First-principles data

Calculations on the (010) surface plane of ordered Ga$_{0.5}$Al$_{0.5}$P$_{0.25}$Sb$_{0.75}$ in Cm (t$_{film}$ = 8.4 Å) with HSE06 yield a calculated band gap of 1.37 eV.
With PBEsol, we obtain for a neutral vacancy on the Rh sublattice (V$_{Rh}$) in Zr$_{4}$RuRh in P4/mmm (24 atoms per supercell) a density of states within about 0.4 eV of the Fermi level of 0.864 states/eV per atom.
Calculations on a Ga-for-Al substitution (Ga$_{Al}$) (6-fold site) in Y$_{3}$Ag$_{2}$Al$_{7}$ in C2/m (1-in-21 replacement) with PET-MAD-S 1.6 (machine-learned potential) yield a substitution energy of -0.04 eV.
Calculations on Co substituting for Zn in ZnO in F-43m (1 in 16) with HSE06 yield a calculated gap between filled and empty levels of 1.937 eV, a net spin moment of the cell of 3 μB and a largest spin moment on one atom of 2.659 μB.